Formula & Symmetry & Case & Theory & Result \\
\hline
triclinic Y$_{2}$Mg$_{2}$O$_{5}$ & P-1, triclinic & nonmagnetic calculation & r²SCAN+U & density ρ 4.54 g cm⁻³ \\
Ba3Y2P4 & C2/c & - & r²SCAN & density ρ 3.93 g cm⁻³; formation energy ΔE$_{cp}$ relative to the most competing phases 119 meV per atom; cohesive energy of the solid 4.50 eV atom⁻¹ \\
triclinic B$_{13}$As$_{3}$ & P1, triclinic & - & r²SCAN+rVV10 & density ρ 3.85 g cm⁻³; formation energy ΔE$_{cp}$ relative to the most competing phases 93 meV per atom; cohesive energy of the solid 5.80 eV atom⁻¹ \\
rhombohedral Ag$_{4}$ZnS$_{3}$ & R-3m, rhombohedral & - & r²SCAN+rVV10 & density ρ 6.64 g cm⁻³; formation energy ΔE$_{cp}$ relative to the most competing phases 211 meV per atom; cohesive energy of the solid 3.06 eV atom⁻¹; electronic density of states at the Fermi level N(E$_{F}$) 0.08 per eV per atom \\
VPd6Sb & Fm-3m & - & r²SCAN & density ρ 10.88 g cm⁻³; formation energy ΔE$_{cp}$ relative to the most competing phases 36 meV per atom; cohesive energy of the solid 4.29 eV atom⁻¹; electronic density of states at the Fermi level N(E$_{F}$) 0.25 per eV per atom \\
monoclinic ZrTcO$_{4}$ & P2/c, monoclinic & - & r²SCAN & density ρ 5.95 g cm⁻³; formation energy ΔE$_{cp}$ relative to the most competing phases 74 meV per atom; cohesive energy of the solid 6.52 eV atom⁻¹ \\
Mn2CuZn & P4mm & - & r²SCAN & density ρ 7.33 g cm⁻³; formation energy ΔE$_{cp}$ relative to the most competing phases 40 meV per atom; cohesive energy of the solid 3.03 eV atom⁻¹; electronic density of states at the Fermi level N(E$_{F}$) 0.25 per eV per atom \\
CrAuAl2 & Cmmm & - & r²SCAN & density ρ 7.55 g cm⁻³; formation energy ΔE$_{cp}$ relative to the most competing phases 30 meV per atom; cohesive energy of the solid 3.86 eV atom⁻¹; electronic density of states at the Fermi level N(E$_{F}$) 0.27 per eV per atom \\
orthorhombic Ti$_{2}$GeSi$_{3}$ & Pmmn, orthorhombic & - & r²SCAN & density ρ 4.77 g cm⁻³; formation energy ΔE$_{cp}$ relative to the most competing phases 38 meV per atom; cohesive energy of the solid 5.04 eV atom⁻¹; electronic density of states at the Fermi level N(E$_{F}$) 0.22 per eV per atom \\
hexagonal V$_{2}$Au$_{3}$P$_{3}$ & P-62m, hexagonal & - & r²SCAN+rVV10 & density ρ 10.43 g cm⁻³; formation energy ΔE$_{cp}$ relative to the most competing phases 357 meV per atom; cohesive energy of the solid 4.13 eV atom⁻¹; electronic density of states at the Fermi level N(E$_{F}$) 0.46 per eV per atom \\
rhombohedral Sc$_{2}$Mg$_{3}$Co$_{3}$ & R-3m, rhombohedral & - & r²SCAN & density ρ 4.18 g cm⁻³; formation energy ΔE$_{cp}$ relative to the most competing phases 176 meV per atom; cohesive energy of the solid 3.42 eV atom⁻¹; electronic density of states at the Fermi level N(E$_{F}$) 0.40 per eV per atom \\
tetragonal Ba$_{4}$Sc$_{2}$Cr$_{5}$HfGe$_{2}$VO$_{8}$ & P4/mmm, tetragonal & - & r²SCAN & density ρ 6.09 g cm⁻³; cohesive energy of the solid 5.45 eV atom⁻¹; electronic density of states at the Fermi level N(E$_{F}$) 0.205 per eV per atom \\
Y2FeS5 & P21 & - & r²SCAN+rVV10 & density ρ 4.34 g cm⁻³; formation energy ΔE$_{cp}$ relative to the most competing phases 58 meV per atom; cohesive energy of the solid 5.30 eV atom⁻¹; electronic density of states at the Fermi level N(E$_{F}$) 0.09 per eV per atom \\
rhombohedral CaY$_{3}$H$_{6}$ & R-3m, rhombohedral & - & r²SCAN & density ρ 3.62 g cm⁻³; formation energy ΔE$_{cp}$ relative to the most competing phases 54 meV per atom; cohesive energy of the solid 3.51 eV atom⁻¹; electronic density of states at the Fermi level N(E$_{F}$) 0.34 per eV per atom \\
Sc8Zr3S13 & P-1 & - & r²SCAN+rVV10 & density ρ 3.89 g cm⁻³; formation energy ΔE$_{cp}$ relative to the most competing phases 40 meV per atom; cohesive energy of the solid 5.94 eV atom⁻¹; electronic density of states at the Fermi level N(E$_{F}$) 0.39 per eV per atom \\
monoclinic Sr$_{3}$YFeN$_{4}$ & P2$_{1}$, monoclinic & - & r²SCAN & density ρ 4.70 g cm⁻³; formation energy ΔE$_{cp}$ relative to the most competing phases 68 meV per atom; cohesive energy of the solid 4.70 eV atom⁻¹ \\